delafossite CoPtO₂, (01-12) facet, terminated by O over CoPt; r²SCAN+U; surface energy: 1.6 J/m²
cubic NdPt₂ in Fd-3m, cubic, (331) facet, terminated by a half layer of Pt over Nd; DFT (r2SCAN); surface energy: 1.5 J/m²
NbS2F2 in P-1, (2-12) surface, ending in 2 F (out of SF2) over S (out of Nb2S2), SF2, Nb2S (out of Nb2S2), S (out of SF2) and SF2; r²SCAN+rVV10; surface energy: 0.3 J/m²
trigonal AgZnScF₆ in P-31c, trigonal, (10-10) facet, terminated by Zn (out of ZnSc) over a half layer of F, a half layer of F, Sc (out of ZnSc) and Ag₂F₄; DFT (r2SCAN); surface energy: 0.6 J/m²
monoclinic La₆Ir₂TeSe₃ in C2/m, monoclinic, (001) facet, terminated by a half layer of Te over La; r²SCAN+rVV10; surface energy: 1.0 J/m²
monoclinic Sr₂CoF₆ in P2₁/c, monoclinic, (100) facet, terminated by F over Sr, F and F; r²SCAN+U; surface energy: 0.4 J/m²
orthorhombic PrGaO₃, (001) facet, terminated by 2 O over O; DFT (r2SCAN); surface energy: 1.5 J/m²
trigonal CaMnTeO₆ in P312, trigonal, (0001) facet, terminated by a half layer of Ca over 3 O; r²SCAN+U; surface energy: 1.0 J/m²
orthorhombic BaNi₂Ge in Pmmn, orthorhombic, (001) facet, terminated by Ba over Ni₂Ge; DFT (r2SCAN); surface energy: 0.5 J/m²
tetragonal LaAgTiO₄ in P4/nmm, tetragonal, (101) facet, terminated by O over La; DFT (r2SCAN); surface energy: 0.8 J/m²
Ti3Bi2 in R-3m, (01-12) surface, ending in Bi over Ti; DFT (r2SCAN); surface energy: 1.0 J/m²
rhombohedral Ti₈CN₄ in R-3m, rhombohedral, (10-11) facet, terminated by a half layer of N over 4 Ti; DFT (r2SCAN); surface energy: 2.9 J/m²